When the band of the antisymmetric Ru-C stretch of C bonded to O and Ru (one mode per cell) at the reacting site after the step O-Ru(C5H5)(CO)2* + H2O → O-Ru(OH)(CO)2* + CpH (earlier: RuCpEt(CO)2 binds at O-H and loses Et as C2H6) on hydroxylated α-cristobalite SiO₂(101) (single silanols, 4.9 OH/nm²) (1.6 nm² cell) is calculated with rev-vdW-DF2 (remark: such values missed their lab check in r2SCAN+rVV10; the product may have lower forms; less sure, as it couples to atoms that were held), the harmonic frequency is 525 1/cm.

When a Zn atom (bonded to 4 O; 2.38 Å from the defect) at an O vacancy (charge +2; the missing O was bonded to 2 Ga and 2 Zn; nearest metals Ga at 2.2 Å, Zn at 2.4 Å, Zn at 2.5 Å, Ga at 2.6 Å and Ga at 3.2 Å) in amorphous gallium zinc oxide with an atomic Ga:Zn ratio of 1:1 is calculated with HSE06 on r2SCAN geometries (remark: such values missed their lab check; a learned potential made the glass), the ⁶⁷Zn C_Q is -33.6 MHz.

We ran r2SCAN + one-dimensional multiphonon theory with HSE06 coupling on the V_Ga–Hf_Ga complex in β-Ga₂O₃ [C2/m] (on the Ga site with 4 O neighbours at a mean 1.84 Å and the Ga site with 4 O neighbours at a mean 1.84 Å, net spin 1 μB at charge -1 and 0 μB at charge -2, in a metastable form at charge -1) (remark: it has rearranged away from the named sites; one charge is never the lowest (negative U); the host also self-traps holes; from an extrapolated curve; near or past the s-wave limit, so it only shows fast capture; such values missed their lab check badly, and real capture can be far faster) and found that its hole-capture cross section of the -2 charge state at room temperature, direct multiphonon process is 1.6e-13 cm².

We ran PW6B95-D3(BJ)//ωB97X-D3(BJ) on the formation of SiH₂ClSiHCl₂ from SiH₂Cl₂ and SiHCl via gas-phase insertion and found that its molar reaction enthalpy Δ_rH at T = 298 K is -183.8 kJ/mol.

We ran LAK on r2SCAN geometries on c-BN:Ge (F-43m) with Ge_B on 3.12% of B sites, 2.7×10²¹ cm⁻³ (periodic array of neutral dopants, at the undoped r2SCAN lattice, no spin-orbit coupling) (remark: the same calculation in HSE06 missed its lab check) and found that its Fermi energy E_F above the valence-band maximum (VBM) is 6.051 eV, its m*_opt (electrons) is 0.456 m_0 and its unscreened plasma energy ħω_p is 2.84 eV.

We ran r2SCAN ΔSCF on r2SCAN+rVV10 geometries on a surface Ru atom (bonded to 9 Ru, and to N, Co and C of the adsorbate; level with the adsorbate-free surface's top heavy atom) beside intact adsorbed Co(CO)3(NO) on pristine Ru(0001) (coverage 0.99 per nm²) (remark: its lab check passed, but had no case like this; partly dissociated, with a bond stretched by over 18%) and found that its Ru 3d5/2 core-level binding energy relative to E_F (calibrated against one experimental peak) is 279.86 eV, its Ru 3d5/2 binding energy shift relative to the substrate peak is -0.13 eV, its initial-state Ru 3d5/2 chemical shift referenced to the substrate signal is -0.15 eV and its final-state term of ΔE_B(Ru 3d5/2) relative to the substrate peak is 0.02 eV.

When the reaction Si(CH3)3(OC(CH3)(CHC(CH3)(O)))* → Si(CH3)2(OC(CH3)(CHC(CH3)(O)))* + CH3* on Cu(111) is calculated with harmonic transition-state theory on RPBE//rev-vdW-DF2, the log10 k_b (s⁻¹ per site, unit coverages) at 300 °C is 2.3 and the log10 of the reaction probability per incident gas molecule at 300 °C is -31.7.

When interstitial O near the interface of amorphous HfO2 on amorphous In2O3 (2.5 Å into the amorphous HfO2 from interface 1, bonded to 2 Hf + 1 O at charge +2, bonded to 3 Hf at charge -2) is calculated with HISS (remark: one site in one model; includes a wider rearrangement of the stack; the defect moves or rebonds away from this site; not converged with the cell's size; its depth differs with its charge; the same calculation in HSE06 missed its lab check), the E_t − E_v (+2/-2), a-In₂O₃ is 1.42 eV.

We ran RPBE//rev-vdW-DF2 on decomposition of AlH₃(N(CH₃)₃)* to AlH₃* + N(CH₃)₃* on Ir(111) with a preadsorbed Cl layer of 6.8 nm⁻² (1.03 nm² cell) (remark: only an estimate, as no saddle converged; the clean surface's value is doubtful) and found that its change in transition-state energy from the clean surface, with both energies relative to the gas is -0.30 eV.

We ran PBEsol + Landauer transport on P on the Ti sublattice at the (101) twin in C54 TiSi₂ (1.24 solute atoms per nm², with a the shortest axis and c the longest) (remark: the same calculation in r2SCAN missed its lab check on pure metals' clean boundaries; may not be converged) and found that its added area-specific resistance vs. the undoped boundary is 0.371 fΩ m², its Sharvin-corrected specific resistance is 1.34 fΩ m², its average reflection probability R is 46.3 % and its Landauer–Büttiker conductance per unit area is 0.3452 ×10¹⁵ S/m².

When a Pca2_1 Hf₀.₅Zr₀.₅O₂ (001) slab in vacuum (6 cation layers) (polar axis c, Hf and Zr in alternate planes, with 1 × (NH2⁻ added on the positive face and H⁺ added on the negative face) per 26 Å² cell) is calculated with PBEsol on r2SCAN+rVV10 geometries (remark: not checked against measurements; rough, as the bare film leaves this phase), the reaction energy relative to the bare film per pair of charges added to the surfaces, with uptake of NH₃ (negative if favorable) is -0.169 eV.

We ran RPBE on r2SCAN geometries on Ir impurity in Al₂Au [Fm3̄m] (rich limits set by the pure elements or spontaneous vacancies, ignoring other compounds) (remark: the same calculation in r2SCAN missed its lab check) and found that its equilibrium activation energy for diffusion by the Al vacancy mechanism, relative to its most stable site (Au-rich limit) is 3.42 eV and its activation energy for Al-vacancy-mediated diffusion at equilibrium under Al-rich conditions, referenced to the most stable site is 5.92 eV.